Computed values

cubic titanium(III) nitride (Fm-3m), sodium diffusion via vacancies, Ti-site species + V_Ti pair, chemical-potential range cut off by elemental precipitation or spontaneous vacancies, stability against other compounds not imposed
functional: r2SCAN
remark: this method missed its lab check; diffusion in real samples may be far faster
diffusion activation energy at the equilibrium vacancy concentration under Ti-rich conditions: 6.02 eV
diffusion activation energy at the equilibrium vacancy concentration under N-rich conditions: 3.80 eV

hexagonal titanium diboride (P6/mmm), molybdenum diffusion via vacancies, Ti-site species + V_Ti pair, chemical-potential range cut off by elemental precipitation or spontaneous vacancies, stability against other compounds not imposed
functional: PBEsol on r²SCAN geometries
remark: the same calculation in r2SCAN missed its lab check; may not be converged with the cell's size; diffusion in real samples may be far faster
diffusion activation energy at the equilibrium vacancy concentration under Ti-rich conditions: 12.61 eV
diffusion activation energy at the equilibrium vacancy concentration under B-rich conditions: 9.22 eV

Ru (P63/mmc), Mo migration by the vacancy mechanism, on Ru's site, paired with a vacancy of Ru
functional: r2SCAN
remark: this method missed its lab check on differences between solutes
Q with thermal equilibrium vacancies: 5.13 eV
diffusion activation energy at constant vacancy concentration: 2.31 eV

hexagonal niobium(III) nitride (P-6m2), ruthenium diffusion via vacancies, N-site species + V_N pair, chemical-potential range cut off by elemental precipitation or spontaneous vacancies, stability against other compounds not imposed
functional: optB86b-vdW on r²SCAN geometries
remark: the same calculation in r2SCAN missed its lab check; may not be converged with the cell's size; a lower path may be missing; diffusion in real samples may be far faster
diffusion activation energy at the equilibrium vacancy concentration under Nb-rich conditions: 3.38 eV
diffusion activation energy at the equilibrium vacancy concentration under N-rich conditions: 6.05 eV

cubic cobalt disilicide (Fm-3m), titanium diffusion via vacancies, Co-site species + V_Co pair, chemical-potential range cut off by elemental precipitation or spontaneous vacancies, stability against other compounds not imposed
functional: PBEsol on r²SCAN geometries
remark: the same calculation in r2SCAN missed its lab check; an upper bound; diffusion in real samples may be far faster
diffusion activation energy at the equilibrium vacancy concentration under Co-rich conditions: 3.48 eV
diffusion activation energy at the equilibrium vacancy concentration under Si-rich conditions: 1.75 eV

trigonal tantalum heminitride (P-31m), tungsten diffusion via vacancies, Ta-site species + V_Ta pair, chemical-potential range cut off by elemental precipitation or spontaneous vacancies, stability against other compounds not imposed
functional: PBEsol on r²SCAN geometries
remark: the same calculation in r2SCAN missed its lab check; diffusion in real samples may be far faster
diffusion activation energy at the equilibrium vacancy concentration under Ta-rich conditions: 6.38 eV
diffusion activation energy at the equilibrium vacancy concentration under N-rich conditions: 4.80 eV

cubic elemental rhodium (Fm-3m), silicon diffusion via vacancies, substitutional on the Rh site, paired with V_Rh
functional: PBEsol on r²SCAN geometries
remark: the same calculation in r2SCAN missed its lab check on differences between solutes
Q with thermal equilibrium vacancies: 3.35 eV
diffusion activation energy at constant vacancy concentration: 1.18 eV

tetragonal moly disilicide (I4/mmm), copper diffusion via vacancies, Mo-site species + V_Mo pair, chemical-potential range cut off by elemental precipitation or spontaneous vacancies, stability against other compounds not imposed
functional: r2SCAN
remark: this method missed its lab check; may not be converged with the cell's size; an upper bound; diffusion in real samples may be far faster
diffusion activation energy at the equilibrium vacancy concentration under Mo-rich conditions: 10.02 eV
diffusion activation energy at the equilibrium vacancy concentration under Si-rich conditions: 8.61 eV

hexagonal pentatitanium trisilicide (P63/mcm), silver diffusion via vacancies, Ti-site species + V_Ti pair, chemical-potential range cut off by elemental precipitation or spontaneous vacancies, stability against other compounds not imposed
functional: optB86b-vdW on r²SCAN geometries
remark: the same calculation in r2SCAN missed its lab check; diffusion in real samples may be far faster
diffusion activation energy at the equilibrium vacancy concentration under Ti-rich conditions: 5.29 eV
diffusion activation energy at the equilibrium vacancy concentration under Si-rich conditions: 4.05 eV

hexagonal molybdenum monophosphide (P-6m2), copper diffusion via vacancies, Mo-site species + V_Mo pair, chemical-potential range cut off by elemental precipitation or spontaneous vacancies, stability against other compounds not imposed
functional: PBEsol on r²SCAN geometries
remark: the same calculation in r2SCAN missed its lab check; a structure wasn't relaxed in its final electronic state; a saddle isn't fully relaxed; diffusion in real samples may be far faster
diffusion activation energy at the equilibrium vacancy concentration under Mo-rich conditions: 6.18 eV
diffusion activation energy at the equilibrium vacancy concentration under P-rich conditions: 4.66 eV

cubic ruthenium monoaluminide (Pm-3m), tantalum diffusion via vacancies, Al-site species + V_Al pair, chemical-potential range cut off by elemental precipitation or spontaneous vacancies, stability against other compounds not imposed
functional: PBEsol on r²SCAN geometries
remark: the same calculation in r2SCAN missed its lab check; the vacancy wasn't relaxed in its final electronic state; diffusion in real samples may be far faster
diffusion activation energy at the equilibrium vacancy concentration under Ru-rich conditions: 6.64 eV
diffusion activation energy at the equilibrium vacancy concentration under Al-rich conditions: 7.90 eV

tetragonal tungsten silicide (I4/mmm), cobalt diffusion via vacancies, Si-site species + V_Si pair, chemical-potential range cut off by elemental precipitation or spontaneous vacancies, stability against other compounds not imposed
functional: r2SCAN
remark: this method missed its lab check; may not be converged with the cell's size; the lone guest isn't fully relaxed; diffusion in real samples may be far faster
diffusion activation energy at the equilibrium vacancy concentration under W-rich conditions: 2.18 eV
diffusion activation energy at the equilibrium vacancy concentration under Si-rich conditions: 2.64 eV

hexagonal rhenium (P63/mmc), tantalum diffusion via vacancies, substitutional on the Re site, paired with V_Re
functional: r2SCAN
remark: this method missed its lab check on differences between solutes
Q with thermal equilibrium vacancies: 4.65 eV
diffusion activation energy at constant vacancy concentration: 1.40 eV

RuTi (Pm-3m), Cu migration by the vacancy mechanism, on Ru's site, paired with a vacancy of Ru, rich limits set by the pure elements or spontaneous vacancies, ignoring other compounds
functional: PBEsol on r²SCAN geometries
remark: the same calculation in r2SCAN missed its lab check; an upper bound; diffusion in real samples may be far faster
diffusion activation energy at the equilibrium vacancy concentration under Ru-rich conditions: 6.64 eV
diffusion activation energy at the equilibrium vacancy concentration under Ti-rich conditions: 5.13 eV

cubic iridium (Fm-3m), ruthenium diffusion via vacancies, substitutional on the Ir site, paired with V_Ir
functional: RPBE on r²SCAN geometries
remark: the same calculation in r2SCAN missed its lab check on differences between solutes
Q with thermal equilibrium vacancies: 4.08 eV
diffusion activation energy at constant vacancy concentration: 2.60 eV

hexagonal osmium (P63/mmc), aluminum diffusion via vacancies, substitutional on the Os site, paired with V_Os
functional: RPBE on r²SCAN geometries
remark: the same calculation in r2SCAN missed its lab check on differences between solutes
Q with thermal equilibrium vacancies: 5.57 eV
diffusion activation energy at constant vacancy concentration: 2.49 eV

hexagonal tantalum disilicide (P6222), copper diffusion via vacancies, Ta-site species + V_Ta pair, chemical-potential range cut off by elemental precipitation or spontaneous vacancies, stability against other compounds not imposed
functional: RPBE on r²SCAN geometries
remark: the same calculation in r2SCAN missed its lab check; an upper bound; diffusion in real samples may be far faster
diffusion activation energy at the equilibrium vacancy concentration under Ta-rich conditions: 7.98 eV
diffusion activation energy at the equilibrium vacancy concentration under Si-rich conditions: 6.64 eV

HfN (Fm-3m), Pt migration by the vacancy mechanism, on N's site, paired with a vacancy of N, rich limits set by the pure elements or spontaneous vacancies, ignoring other compounds
functional: r2SCAN
remark: this method missed its lab check; diffusion in real samples may be far faster
diffusion activation energy at the equilibrium vacancy concentration under Hf-rich conditions: 3.25 eV
diffusion activation energy at the equilibrium vacancy concentration under N-rich conditions: 4.13 eV

cubic zirconium(III) nitride (Fm-3m), silicon diffusion via vacancies, N-site species + V_N pair, chemical-potential range cut off by elemental precipitation or spontaneous vacancies, stability against other compounds not imposed
functional: r2SCAN
remark: this method missed its lab check; diffusion in real samples may be far faster
diffusion activation energy at the equilibrium vacancy concentration under Zr-rich conditions: 3.18 eV
diffusion activation energy at the equilibrium vacancy concentration under N-rich conditions: 5.40 eV

tetragonal dititanium nitride (P42/mnm), tin diffusion via vacancies, Ti-site species + V_Ti pair, chemical-potential range cut off by elemental precipitation or spontaneous vacancies, stability against other compounds not imposed
functional: RPBE on r²SCAN geometries
remark: the same calculation in r2SCAN missed its lab check; diffusion in real samples may be far faster
diffusion activation energy at the equilibrium vacancy concentration under Ti-rich conditions: 4.38 eV
diffusion activation energy at the equilibrium vacancy concentration under N-rich conditions: 2.60 eV

TiSi2 (Fddd), Rh migration by the vacancy mechanism, on Ti's site, paired with a vacancy of Ti, axes a < b < c, rich limits set by the pure elements or spontaneous vacancies, ignoring other compounds
functional: PBEsol on r²SCAN geometries
remark: the same calculation in r2SCAN missed its lab check; an upper bound; diffusion in real samples may be far faster
diffusion activation energy at the equilibrium vacancy concentration under Ti-rich conditions: 7.84 eV
diffusion activation energy at the equilibrium vacancy concentration under Si-rich conditions: 5.83 eV

tetragonal titanium trialuminide (I4/mmm), lanthanum diffusion via vacancies, Al-site species + V_Al pair, chemical-potential range cut off by elemental precipitation or spontaneous vacancies, stability against other compounds not imposed
functional: PBEsol on r²SCAN geometries
remark: the same calculation in r2SCAN missed its lab check; diffusion in real samples may be far faster
diffusion activation energy at the equilibrium vacancy concentration under Ti-rich conditions: 2.70 eV
diffusion activation energy at the equilibrium vacancy concentration under Al-rich conditions: 3.24 eV

cubic tantalum(IV) carbide (Fm-3m), cobalt diffusion via vacancies, Ta-site species + V_Ta pair, chemical-potential range cut off by elemental precipitation or spontaneous vacancies, stability against other compounds not imposed
functional: optB86b-vdW on r²SCAN geometries
remark: the same calculation in r2SCAN missed its lab check; diffusion in real samples may be far faster
diffusion activation energy at the equilibrium vacancy concentration under Ta-rich conditions: 7.17 eV
diffusion activation energy at the equilibrium vacancy concentration under C-rich conditions: 6.58 eV

hexagonal vanadium aluminium carbide (P63/mmc), copper diffusion via vacancies, substitutional on the Al site, paired with V_Al
functional: PBEsol on r²SCAN geometries
remark: the same calculation in r2SCAN missed its lab check; diffusion in real samples may be far faster
activation energy of diffusion with equilibrium vacancies, referenced to bulk Al: 3.88 eV